[DFT (LDA)] RhAl2 (space group P-62m, #189), (10-10)-oriented surface, 18.4 Å thick (remark: doubtful: it includes the strain energy of another functional's geometry): surface energy = 1.94 J/m²
[EAM (force field)] Fe4Pt2Pd2Ni (space group C2/m, #12), (100)-oriented surface, 5.4 Å thick: surface energy = 2.16 J/m²
[AM05] La8PdSn2 (space group C2/m, #12), (001)-oriented surface, 19.3 Å thick (remark: doubtful: it includes the strain energy of another functional's geometry): surface energy = 1.06 J/m²
[DFT-PBEsol] CaHf4Zn5 (space group P4/mmm, #123), (101)-oriented surface, 13.0 Å thick: surface energy = 1.83 J/m²
[DFT-PBEsol] Ca2LaRh (space group Cmcm), (110) surface, 11.2 Å film: surface energy = 0.90 J/m²
[DFT-PBEsol] Nb4SnC2P (space group P-6m2), (11-20) surface, 8.1 Å film: surface energy = 2.55 J/m²
[DFT-HSE06] ordered Mg0.5Cd0.5S0.5Se0.5 (space group Cm, #8), (010)-oriented surface, 6.3 Å thick: surface energy = 0.43 J/m²
[DFT-PBEsol] Dy2AuAl6Si4 (space group R-3m, #166), (10-11)-oriented surface, 3.6 Å thick (remark: not the ground state): surface energy = 1.24 J/m²
[MACE-MPA-0 (machine-learned potential)] La6NbO12 (space group R-3), (11-20) surface, 10.2 Å film: surface energy = 0.93 J/m²
[HISS] ZrTa2 (space group P63/mmc, #194), (10-10)-oriented surface, 9.6 Å thick (remark: doubtful: it includes the strain energy of another functional's geometry): surface energy = 2.04 J/m²
[DFT (LDA)] ordered InP0.5Sb0.5 (space group Amm2, #38), (110)-oriented surface, 3.6 Å thick (remark: doubtful: it includes the strain energy of another functional's geometry): surface energy = 0.47 J/m²
[DFT-HSE06] BaCaIrGa (space group R3m, #160), (11-20)-oriented surface, 6.5 Å thick (remark: doubtful: it includes the strain energy of another functional's geometry): surface energy = 0.66 J/m²
[HSE03] TaIr5 (space group Cmmm, #65), (010)-oriented surface, 5.8 Å thick (remark: doubtful: it includes the strain energy of another functional's geometry): surface energy = 2.90 J/m²
[PET-OMat-S (machine-learned potential)] CrCoP (space group Pnma, #62), (001)-oriented surface, 6.6 Å thick: surface energy = 2.26 J/m²
[MACE-MPA-0 (machine-learned potential)] Nb3AsP2 (space group Fdd2, #43), (010)-oriented surface, 14.3 Å thick: surface energy = 1.71 J/m²
[DFT-r2SCAN] SrGeTeO6 (space group P312), (11-20) surface, 5.1 Å film: surface energy = 1.10 J/m²